Simulation summary

Q: What does r2SCAN give for Cd2PCl2 (P21/c, No. 14)?
A: The mean Cd on-site force constant is 87 N/m, the mean P on-site force constant is 201 N/m and the mean Cl on-site force constant is 54 N/m.

Q: What does r2SCAN give for elemental silver (Ag)?
A: The mean Ag on-site force constant is 79 N/m.

Task: estimate the r2SCAN result for AlCmO3 (R-3c, No. 167).
Answer: mean Al on-site force constant 320 N/m, average self-term of the force constants at the Cm site 202 N/m and mean O on-site force constant 215 N/m

Q: What does r2SCAN give for BaZn5 (Cmcm, No. 63)?
A: The mean Ba on-site force constant is 63 N/m and the mean Zn on-site force constant is 73 N/m.

Task: estimate the r2SCAN result for BiZn2O2(PO4) (Pnma, No. 62).
Answer: mean Bi on-site force constant 238 N/m, mean Zn on-site force constant 152 N/m, mean P on-site force constant 970 N/m and mean O on-site force constant 277 N/m

Task: estimate the r2SCAN+U result for CrVO4-type VPO4 (Cmcm).
Answer: mean V on-site force constant 315 N/m, mean P on-site force constant 969 N/m and mean O on-site force constant 351 N/m

Task: estimate the r2SCAN+U result for Ba2CoB6O12 (R-3).
Answer: mean Ba on-site force constant 98 N/m, mean Co on-site force constant 150 N/m, mean B on-site force constant 651 N/m and mean O on-site force constant 394 N/m

Task: estimate the r2SCAN result for NaCl-type hafnium monocarbide.
Answer: mean Hf on-site force constant 292 N/m and mean C on-site force constant 229 N/m